Task: estimate the PBEsol+SOC result for HgMnSeTe (space group No. 115) (remark: not the ground state).
Answer: N(E) within ~0.2 eV of E$_{F}$ 0.096 states/eV per atom, maximum local spin moment 4.289 Bohr magnetons and magnitude of the largest atomic orbital magnetic moment 0.030 Bohr magnetons

Task: estimate the vdW-DF-C09 result for Hf$_{2}$CoAl$_{3}$ (space group No. 65) (fixed Ti$_{2}$CoAl$_{3}$ cell).
Answer: N(E) within ~0.2 eV of E$_{F}$ 0.721 states/eV per atom

Task: estimate the LAK result for MoRh (space group No. 123).
Answer: N(E) within ~0.2 eV of E$_{F}$ 0.477 states/eV per atom and average v$_{F}$ 7.727 10⁵ m/s

Task: estimate the SOGGA result for VRhTe (space group No. 216).
Answer: N(E) within ~0.2 eV of E$_{F}$ 1.336 states/eV per atom, average v$_{F}$ 1.733 10⁵ m/s, spin polarization around the Fermi energy 99.97 %, isotropic shear modulus μ (Hill approximation) 26.90 GPa, Hill Young's modulus E$_{H}$ 75.89 GPa and stiffness matrix element C11 169.5 GPa

Q: What does optB88-vdW give for FeCu$_{2}$Al$_{4}$ (space group No. 139)?
A: The N(E) within ~0.2 eV of E$_{F}$ is 0.467 states/eV per atom.

Q: What does OFR2 give for CrPt$_{6}$Al (space group No. 123) (fixed CrPt$_{6}$In cell)?
A: The N(E) within ~0.2 eV of E$_{F}$ is 1.117 states/eV per atom, the spin polarization around the Fermi energy is 42.48 % and the maximum local spin moment is 2.990 Bohr magnetons.

Task: estimate the DFT (r2SCAN) result for CrWO$_{3}$ (space group No. 167).
Answer: N(E) within ~0.2 eV of E$_{F}$ 0.552 states/eV per atom, spin polarization around the Fermi energy 15.38 % and maximum local spin moment 4.084 Bohr magnetons

Q: What does LAK give for CoNiCuAl$_{2}$ (space group No. 156) (P = 3 GPa)?
A: The N(E) within ~0.2 eV of E$_{F}$ is 0.526 states/eV per atom.

Q: What does v2-sregTM give for Ti$_{3}$Pd$_{2}$PtIn$_{3}$ (space group No. 189) ([0001] axis strained uniaxially by +3.6%)?
A: The N(E) within ~0.2 eV of E$_{F}$ is 0.526 states/eV per atom, the spin polarization around the Fermi energy is 23.96 % and the maximum local spin moment is 0.331 Bohr magnetons.

Q: What does TPSS give for Mo3CrAl2C2 (space group P3m1) (+2.25% shear strain between [1-100] and [11-20])?
A: The N(E) within ~0.2 eV of E$_{F}$ is 0.650 states/eV per atom.

Task: estimate the rSCAN result for Li$_{2}$MoF$_{6}$ (space group No. 149).
Answer: N(E) within ~0.2 eV of E$_{F}$ 0.723 states/eV per atom, spin polarization around the Fermi energy 100 % and maximum local spin moment 1.717 Bohr magnetons

Task: estimate the DFT (r2SCAN) result for PdPtTi$_{2}$ (space group No. 6) (fixed NiPdTi$_{2}$ cell).
Answer: N(E) within ~0.2 eV of E$_{F}$ 0.839 states/eV per atom and average v$_{F}$ 3.359 10⁵ m/s

Q: What does DFT-LDA give for NiAgCu$_{2}$ (space group No. 10)?
A: The N(E) within ~0.2 eV of E$_{F}$ is 0.506 states/eV per atom, the average v$_{F}$ is 5.151 10⁵ m/s, the isotropic shear modulus μ (Hill approximation) is 57.93 GPa, the Hill Young's modulus E$_{H}$ is 157.6 GPa, the VRH Poisson's ratio is 0.360 and the longitudinal acoustic velocity (polycrystalline average) is 5.104 km s⁻¹.

Q: What does DFT (PBEsol) give for ZrTiSi (space group I4/mmm)?
A: The N(E) within ~0.2 eV of E$_{F}$ is 0.873 states/eV per atom, the isotropic shear modulus μ (Hill approximation) is 70.25 GPa, the Hill Young's modulus E$_{H}$ is 180.8 GPa, the stiffness matrix element C11 is 188.4 GPa, the stiffness matrix element C12 is 141.4 GPa and the stiffness matrix element C13 is 78.24 GPa.

Task: estimate the DFT-LDA result for delta-Pd2Al3 (space group P-3m1).
Answer: N(E) within ~0.2 eV of E$_{F}$ 0.232 states/eV per atom

Q: What does rSCAN give for Ba$_{2}$AgAu$_{4}$Sb$_{3}$ (space group No. 115)?
A: The N(E) within ~0.2 eV of E$_{F}$ is 0.277 states/eV per atom.

Task: estimate the WC result for Nb$_{3}$Si$_{2}$ (space group No. 127).
Answer: N(E) within ~0.2 eV of E$_{F}$ 0.698 states/eV per atom

Task: estimate the hybrid DFT (HSE06) result for Pt$_{2}$ZnIn$_{2}$ (space group No. 164) (P = 8 GPa).
Answer: N(E) within ~0.2 eV of E$_{F}$ 0.236 states/eV per atom, isotropic shear modulus μ (Hill approximation) 59.27 GPa, Hill Young's modulus E$_{H}$ 159.3 GPa, stiffness matrix element C11 226.6 GPa, stiffness matrix element C12 138.9 GPa and stiffness matrix element C13 125.4 GPa

Q: What does DFT-LDA give for WCo$_{3}$Si$_{5}$ (space group No. 119)?
A: The N(E) within ~0.2 eV of E$_{F}$ is 0.274 states/eV per atom.

Task: estimate the hybrid DFT (HSE06) result for Nb$_{2}$C (space group No. 164) (ε$_{biax}$ = +2.25% in the (10-10) plane).
Answer: N(E) within ~0.2 eV of E$_{F}$ 0.207 states/eV per atom, average v$_{F}$ 3.739 10⁵ m/s, strain energy E$_{s}$ 16.48 meV per atom and mean biaxial stress (tension positive) 9.265 GPa

Q: What does DFT (r2SCAN) give for VTa2TiN4 (space group P3m1) (on the lattice of VRu2TiN4)?
A: The N(E) within ~0.2 eV of E$_{F}$ is 0.404 states/eV per atom.

Task: estimate the DFT-LDA result for Ti$_{2}$N$_{2}$Se (space group No. 194) (fixed Hf$_{2}$N$_{2}$Se cell).
Answer: N(E) within ~0.2 eV of E$_{F}$ 0.205 states/eV per atom

Q: What does DFT (r2SCAN) give for PbCu$_{3}$S$_{2}$Se$_{2}$ (space group No. 42)?
A: The N(E) within ~0.2 eV of E$_{F}$ is 0.527 states/eV per atom.

Q: What does LDA (VWN) give for TiCo (space group Pnma)?
A: The N(E) within ~0.2 eV of E$_{F}$ is 0.831 states/eV per atom.